Calculated properties

formula  space group  functional  calculated least direct gap [eV]
NH4LiSeO4  Pna2_1  DFT-HSE06  6.14
NH4Cl  P4/nmm  DFT-HSE06  6.60